Simulation summary

pristine monoclinic HfO2(-111), surface Hf atom (bonded to 6 O, and to Cl of the adsorbate; 1.3 Å below the adsorbate-free surface's top heavy atom; one of 2 alike) beside reacted Cl2 (split into Cl (on O) and Cl (on Hf)), coverage 0.76 × 10¹⁴ cm⁻² by PBEsol ΔSCF on r2SCAN+rVV10 geometries (remark: its lab check passed, but had no case like this; other products may be lower; less sure for a transition metal in a compound) → EB(Hf 4f7/2) − EB(substrate Hf 4f7/2) 0.14 eV